Simulation summary

HfZrGa6 (space group I4mm) was studied in DFT (PBEsol), where its formation energy equals -0.50 eV/atom.
Bi3Ni2TaO9 (space group P3c1) was studied in r²SCAN+U, where its formation energy equals -1.75 eV/atom.